{"formula": "one argon atom introduced into the amorphous TiN structure", "case": "mean over cells, at the most stable site", "xc": "r²SCAN", "remark": "a most stable site has a host atom moved to another place, and a lower one may have been missed; a learned potential made the glass", "d_NN of Ar [angstrom]": 2.56, "coordination number of Ar": 8.5}